First-principles data

We ran DFT (PBEsol) on ordered Nb₀.₅Ta₀.₅W [Immm, #71] and found that its DOS within ~0.4 eV of E_F is 0.738 states/eV per atom, its Hill shear modulus is 81.17 GPa, its E_VRH is 220.2 GPa, its Poisson's ratio (Voigt–Reuss–Hill average) is 0.357, its polycrystalline longitudinal sound velocity is 4.746 km/s and its v_t (polycrystal) is 2.240 km/s.
We ran r2SCAN meta-GGA on an O-for-F substitution (O_F) in lithium tungsten fluoride (LiWF₆) [Fm3̄m, #225] (substituted fraction x = 1/24) and found that its DOS within ~0.4 eV of E_F is 0.828 states/eV per atom.